Simulation summary

A Ga atom (bonded to 4 O; 3.35 Å from the defect) at an O vacancy holding one H (charge -1; as H on metal; the missing O was bonded to 1 Ga and 3 Zn; nearest metals Zn at 1.8 Å, Zn at 1.9 Å, Zn at 2.0 Å, Ga at 3.0 Å and In at 3.3 Å) in amorphous form of InGaZnO<sub>4</sub> was studied in LAK on r2SCAN geometries (remark: such values missed their lab check; a learned potential made the glass; it may ionize in a larger cell; metals trap two of the electrons, and in HSE06 such forms are almost never as stable as charge +1), where its C_Q(⁷¹Ga) equals -9.6 MHz.